Calculated properties

At the DFT-HSE06 level, ordered Cs0.5K0.5CdAs [P-3m1, #164] shows a computed E_g^dir of 0.489 eV.

At the DFT-PBEsol level, Pt5Pb [Cmmm, #65] shows a B_0 of 225 GPa.

According to MACE-MPA-0 (machine-learned potential), Ba2ScAgO4 [P4/mmm, #123] (remark: without LO-TO splitting) has a maximum zone-center phonon frequency (no LO-TO splitting) of 545 cm^-1.

At the DFT (LDA) level, MoAl2Cu [Pmmm, #47] (remark: doubtful: it includes the strain energy of another functional's geometry) shows a formation energy per atom of -0.1 eV per atom.

According to SevenNet-l3i5 (machine-learned potential), Ti2CoN [Cmcm] has a highest Γ-point phonon frequency of the simulation cell of 548.3 cm^-1.

According to rSCAN, ordered Ca0.75Sr0.25O [Cmmm, #65] (remark: doubtful: it includes the strain energy of another functional's geometry) has a formation energy per atom of -3.2 eV per atom.

At the DFT-PBEsol level, Y2HfO3 [I4/mmm] (on the lattice of Y2HfN3) shows a computed band gap E_g of 0.0 eV.

According to PET-OMAD-S (machine-learned potential), W3NbSi8 [P4/mmm] has a B_0 of 200 GPa.

At the rVV10 level, NOCl [P2_1/c, #14] (under 6 GPa pressure) shows a maximum distance from N to its first-shell neighbors of 1.125 angstrom and a ΔV/V_0 of -22.58 %.

According to DFT-r2SCAN, ordered In0.5Al0.5P0.25As0.75 [P-4m2, #115] has a computed E_g^dir of 1.375 eV.

At the GW (G0W0@PBE) level, Sr2CaS3 [P-3m1] shows a computed band gap E_g of 4.0 eV.

At the DFT-PBEsol level, SrCaBiSbO6 [R3, #146] shows a cell volume per atom of 14 Å3/atom.